Simulation summary

r²SCAN gives BaCu6P2 (space group P4/mmm) an electric field gradient V$_{zz}$ at Ba of -5.37 ×10²¹ V/m², a barium electric field gradient (EFG) asymmetry parameter of 0.00, a Ba NQCC (absolute value) of 30.6 MHz, a highest ν$_{NQR}$(Ba) of 15.3 MHz, an electric field gradient V$_{zz}$ at P of 4.03 ×10²¹ V/m² and a phosphorus electric field gradient (EFG) asymmetry parameter of 0.00. r²SCAN predicts that hexagonal InTm$_{2}$ (space group P6$_{3}$/mmc) has a plasma frequency of 3.21 eV, a square root of the mean-square Fermi velocity of 3.23 ×10⁵ m/s, a ρλ of 17.4 ×10⁻¹⁶ Ω m², a min. plasma freq. of 2.83 eV, a maximum plasma frequency of 3.86 eV and a product of bulk resistivity and mean free path (ρ$_{0λ}$) along the optimal axis of 11.9 ×10⁻¹⁶ Ω m². r²SCAN gives orthorhombic Ga$_{6}$CuRu$_{5}$ (space group Immm) a compression modulus of 207 GPa. r²SCAN predicts that tetragonal ordered SrAg$_{2}$In$_{1.5}$Ga$_{0.5}$ (space group P-4m2) has an interband part of Im ε(ω) at a photon energy of 0.5 eV of 63, an interband part of Im ε(ω) at a photon energy of 0.75 eV of 40, an interband part of Im ε(ω) at a photon energy of 1 eV of 28, an interband part of Im ε(ω) at a photon energy of 1.25 eV of 24, an interband part of Im ε(ω) at a photon energy of 1.5 eV of 20 and an interband part of Im ε(ω) at a photon energy of 2 eV of 8.0. r²SCAN gives monoclinic SnAg$_{2}$La$_{8}$ (space group C2/m) a plasma frequency of 2.45 eV, a square root of the mean-square Fermi velocity of 2.66 ×10⁵ m/s, a ρλ of 23.2 ×10⁻¹⁶ Ω m², a min. plasma freq. of 1.95 eV, a maximum plasma frequency of 2.81 eV and a product of bulk resistivity and mean free path (ρ$_{0λ}$) along the optimal axis of 17.5 ×10⁻¹⁶ Ω m². r²SCAN+rVV10 predicts that RbK2PaS4 (space group P2/m) has a hole mass along the b-axis of 1.1 m0, an effective mass of holes at 8° to the c-axis of 1.3 m0 and a valence-band hole effective mass at an angle of 8° to the reciprocal axis a* of 1.7 m0. r²SCAN gives tetragonal InPdSc$_{2}$ (space group P4/mmm) a Bader volume averaged over Sc sites of 12.0 Å³, a Bader volume averaged over Pd sites of 28.1 Å³ and a Bader volume averaged over In sites of 28.4 Å³. r²SCAN gives YbCrMnP2 (space group I-4m2) a Fermi-level density of states of 0.66 per eV per atom. r²SCAN+rVV10 gives orthorhombic BaRbBr$_{3}$ (space group Pnma) an electric field gradient V$_{zz}$ at Rb of -3.11 ×10²¹ V/m², a rubidium electric field gradient (EFG) asymmetry parameter of 0.71, a Rb NQCC (absolute value) of 10.0 MHz, a highest ν$_{NQR}$(Rb) of 5.41 MHz, an electric field gradient V$_{zz}$ at Ba of -2.70 ×10²¹ V/m² and a barium electric field gradient (EFG) asymmetry parameter of 0.13. r²SCAN predicts that trigonal Sc$_{3}$Sb$_{2}$S (space group P-3m1) has a Sc 3d orbital occupancy per atom of 1.9, a Sc 3d-band center vs. E$_{F}$ (occupied states) of -2.77 eV, a Sb 5s orbital occupancy per atom of 1.6, a Sb 5s-band center vs. E$_{F}$ (occupied states) of -9.73 eV, a Sb 5p orbital occupancy per atom of 4.0 and a Sb 5p-band center vs. E$_{F}$ (occupied states) of -2.82 eV. r²SCAN shifted to the HSE06 gap predicts that rhombohedral ordered Na$_{0.5}$Li$_{0.5}$PdF$_{3}$ (space group R3) has a refractive index in the long-wavelength limit of 1.73, an electronic contribution to the dielectric constant of 3.00, an optical constant n at 589 nm of 1.80, a Δn(λ → ∞) of 0.034, a Δn at 589 nm of 0.044 and a V$_{d}$ of 13. r²SCAN+U gives triclinic Rb$_{2}$CuCr$_{4}$O$_{14}$·2H$_{2}$O (space group P-1) a depth of the opposite-spin VBM below the overall VBM of 0.04 eV and a width of the fully spin-polarized energy window above the CBM of 0.30 eV.